DFT results

| formula | case | method | remark | Et − Ev (0/-1), Ge [eV] |
|---|---|---|---|---|
| undercoordinated Ge site (one dangling bond, three bonds to Ge) occupied by N instead of Ge near the interface between a film of SiO2 and its Ge(001) substrate | d_int = 1.0 Å (in Ge, from interface #2) | TASK | one site in one model; the same calculation in HSE06 missed its lab check | 0.68 |